DFT results

| Formula | Space group | System | Theory | Result |
|---|---|---|---|---|
| Ga2InAs2Sb | Cm, No. 8 | - | r2SCAN+D4 | formation energy -0.33 eV atom⁻¹ |
| Ru5Ti4Ge | P4/mmm, No. 123 | (101)-oriented surface, d_slab = 6.0 Å | r²SCAN | E_surf 2.86 J m⁻² |
| RbCdIrCl6 | P312 | (11-20) surface, 13.0 Å film | r2SCAN+rVV10 | CBM depth below vacuum 5.17 eV |
| Pt2S3Se | - | Rh substituting for Pt (site 3 of 3) in a sheet, 1 in 12 | r²SCAN | workfunction 6.31 eV |